compound	symmetry	case	theory	calculated minimum direct band gap [eV]	maximum spin magnetic moment on a single atom [μ_B]
MnEuSbF	Pmmn	under 1.5 GPa	HSE06	1.169	6.699